Calculated properties

Q: What does HISS+SOC give for AgBaP (I4_1md, #109)?
A: The theoretical energy band gap is 1.1 eV.

Q: What does PBEsol give for Ti3Hf (Amm2) (remark: doubtful: it relaxed to a cell whose proportions differ from the given one's by over 8%)?
A: The theoretical energy band gap is 0.0 eV.

Task: estimate the HISS result for AlIn2N5Sc2 (C2/m, #12).
Answer: theoretical energy band gap 3.3 eV

Task: estimate the HSE06 result for Fe2TaZr (P4/mmm, #123) (on the lattice of ZrTaRu2).
Answer: theoretical energy band gap 0.0 eV

Task: estimate the HSE06 result for NiSi4Ti (P4/mmm, #123) (-0.8% biaxial strain in the (100) plane).
Answer: theoretical energy band gap 0.0 eV

Q: What does HSE06 give for Cs2ThBr5I (I4mm) (+1.6% uniaxial strain along [100], other dimensions held)?
A: The theoretical energy band gap is 4.9 eV.

Q: What does HISS give for HfNa2Rb2Te4 (C222, #21) (on the lattice of Cs2Na2HfTe4)?
A: The theoretical energy band gap is 3.1 eV.

Task: estimate the sX-LDA result for Ga3Al2Bi3Sb2 (C2) (+0.8% biaxial strain in the (001) plane).
Answer: theoretical energy band gap 0.0 eV

Task: estimate the HSE06 result for AuBaO4 (P-1, #2).
Answer: theoretical energy band gap 2.2 eV

Q: What does PBEsol give for Zr4Mo4Al3Ga (Amm2) (+2.4% biaxial strain in the (001) plane)?
A: The theoretical energy band gap is 0.0 eV.

Q: What does r²SCANh give for γ-InSe (R3m) (-2.4% uniaxial strain along [11-20], other dimensions held)?
A: The theoretical energy band gap is 1.4 eV.
When unstrained InSe (rhombohedral, R3m) is measured, the band gap is 1.32 eV (indirect).

Task: estimate the HSE06 result for GeP2Zn (Pna2_1, #33).
Answer: theoretical energy band gap 1.7 eV
In experiments on GeP2Zn (chalcopyrite, I-42d), the band gap is 2.2 eV (298 K).

Q: What does HSE06 give for IrMoNbTi (F-43m, #216)?
A: The theoretical energy band gap is 0.0 eV.

Task: estimate the HSE06 result for As2CdSn2 (R-3m, #166) (+3% shear strain between [11-20] and [1-100]).
Answer: theoretical energy band gap 0.0 eV

Q: What does HSE06 give for BaMgTe2 (Cm, #8)?
A: The theoretical energy band gap is 2.1 eV.

Task: estimate the HSE06 result for Ba3Bi2O8 (R-3m).
Answer: theoretical energy band gap 2.9 eV